Simulation summary

Compound, Symmetry, System, Functional, Remark, Result
N2NbTa, P-6m2, -, GGA-PBEsol, -, computed band gap 0.00 eV
TiCoPtCu, Pmmm, -, GGA-PBEsol, -, ΔH_f -0.49 eV atom⁻¹
Co2Ge2NiPtSi2, P4mm, 2/2 SL, optB88-vdW, doubtful: it includes the strain energy of another functional's geometry, ΔH_f -0.15 eV atom⁻¹
GeS3SiTe, P1, 1/1 SL, optB88-vdW, -, CBM effective mass 0.80 m_0